Formula  Symmetry  Case  Theory  Remark  Result
amorphous In-Zn oxide (In:Zn = 2:1)  -  Zn atom (bonded to 4 O; 3.83 Å from the defect) at an O vacancy with one H 2.7 Å away (charge -1; as H on metal; the missing O was bonded to 3 In and 1 Zn; the metals nearest to the vacant site are In at 1.5 Å, In at 2.1 Å, Zn at 2.2 Å, In at 2.4 Å and In at 3.7 Å)  r2SCAN  such values missed their lab check; a learned potential made the glass; it may ionize in a larger cell; metals trap two of the electrons, and in HSE06 such forms are almost never as stable as charge +1  ⁶⁷Zn quadrupole coupling constant (C_Q) 10.2 MHz; quadrupolar asymmetry 0.45
dangling bond on a Ge atom bonded to three Ge, with added NH₂, near the interface of Al₂O₃ on Ge(001)  -  in the germanium layer, 0.5 Å away from interface 2 with Al₂O₃, bottom (001) face  HSE06  one site in one model; the site was built around H, so may be tight; a lower structure may be missing; its depth differs with its charge; not checked against measurements  binding energy of NH₂ at the defect relative to a free NH₂ radical (positive if bound), same charge 0 before and after 2.71 eV; energy released on binding a free NH₂ radical, EF at the VBM of Ge 2.71 eV; binding energy relative to an isolated NH₂ radical (positive if bound), EF at the middle of the Ge gap 2.45 eV; NH₂ binding energy vs. the free radical, positive when bound, EF at the Ge CBM 2.12 eV
α-Al2O3  R-3c  Os on Al's site, in its lowest form at each charge  HSE06  not checked against measurements  hydrostatic strain-induced shift in formation energy for charge state q = -1 at ΔV/V = -1.5%, with EF at the valence band maximum 218 meV; hydrostatic strain-induced shift in formation energy for charge state q = -1 at ΔV/V = +1.5%, with EF at the valence band maximum -210 meV; change in defect formation energy at -2% biaxial strain in the (001) plane for charge state -1, with the Fermi level at the VBM 342 meV; change in defect formation energy at +2% biaxial strain in the (001) plane for charge state -1, with the Fermi level at the VBM -634 meV; formation energy at -1% strain under [100] uniaxial stress relative to the unstrained crystal, charge state -1, energetically most favourable orientation, Fermi level at the valence band maximum 63 meV; formation energy at +1% strain under [100] uniaxial stress relative to the unstrained crystal, charge state -1, energetically most favourable orientation, Fermi level at the valence band maximum -110 meV
non-crystalline Ga-Zn oxide of metal composition Ga:Zn = 1:1  -  O atom (bonded to 4 Zn; 3.22 Å from the defect) at an O vacancy holding one H (charge -1; as H on metal; the missing O was bonded to 2 Ga and 2 Zn; nearest metals Ga at 1.1 Å, Ga at 1.7 Å, Zn at 2.3 Å, Zn at 2.4 Å and Zn at 3.5 Å)  HSE06 on r2SCAN geometries  such values missed their lab check; a learned potential made the glass; metals trap two of the electrons  ¹⁷O quadrupole coupling constant (C_Q) -1.49 MHz
O vacancy near the interface of ZrO₂/SiO₂ on the Si(001) substrate  -  3.7 Å inside the amorphous ZrO₂ layer from interface 3 (second SiO₂/ZrO₂ boundary), 3 Zr neighbours bonded  HSE06  one site in one model; a lower structure may be missing; this method missed its lab check  effective Hubbard correlation energy U of the defect at charge +1 -0.04 eV
C-type scandium(III) oxide  -  Rh_Sc center, 8a site, CN = 6 (O), d_avg = 2.12 Å  r2SCAN  the spin is unsure  number of unpaired spins in charge state +3 3; number of unpaired spins in charge state +2 2; number of unpaired spins in charge state +1 1; number of unpaired spins in charge state 0 0.0; number of unpaired spins in charge state -1 1; number of unpaired spins in charge state -2 2
SiH2CH3 adsorbed on Ni/Si-terminated NiSi(111) precovered with 1.3 iPr-amd per nm²  -  1.54 nm² cell, iPr-amd: N,N'-diisopropylacetamidinate  optB88-vdW//rev-vdW-DF2  the same calculation in rev-vdW-DF2 missed its lab check on clean surfaces  formation energy referenced to gas-phase CH₄, SiH₄ and H₂ -0.64 eV
clean rutile TiO₂ (110) surface  -  ordered monolayer of the carboxylic acid C12H24O3 (R-COOH → RCOO* + H*, R = 11-hydroxyundecyl, H* on a surface anion), 2.61 × 10¹⁴ molecules/cm², 1 per cell  rev-vdW-DF2  sensitive to the slab's thickness  number of tail bonds in the gauche conformation 0 per cell; avg. no. of bonds to substrate 2 per molecule; bond length ⟨r(O_mol–Ti_surf)⟩ 2.08 Å